First-principles data

Fe9Si12B3O40NH8 (P1) | harmonic phonons (r2SCAN+U+rVV10, with PBEsol+U's Born charges) | lowest optical phonon at Γ (negative if imaginary) by r2SCAN+U: 37 cm⁻¹ | highest phonon at Γ without the LO shift by r2SCAN+U: 3831 cm⁻¹ | lowest phonon among the waves that double the cell (negative if imaginary) by r2SCAN+U: 6 cm⁻¹ | most imaginary phonon (negative, or 0 if there is none) by r2SCAN+U: 0 cm⁻¹ | top of the phonon spectrum by r2SCAN+U: 3831 cm⁻¹ | mean phonon frequency by r2SCAN+U: 628 cm⁻¹
Mg3MnO4 (Pm-3m) | harmonic phonons (r2SCAN+U, with PBEsol+U's Born charges) | lowest optical phonon at Γ (negative if imaginary) by r2SCAN+U: 213 cm⁻¹ | highest phonon at Γ without the LO shift by r2SCAN+U: 519 cm⁻¹ | lowest phonon among the waves that double the cell (negative if imaginary) by r2SCAN+U: 157 cm⁻¹ | most imaginary phonon (negative, or 0 if there is none) by r2SCAN+U: 0 cm⁻¹ | top of the phonon spectrum by r2SCAN+U: 648 cm⁻¹ | mean phonon frequency by r2SCAN+U: 355 cm⁻¹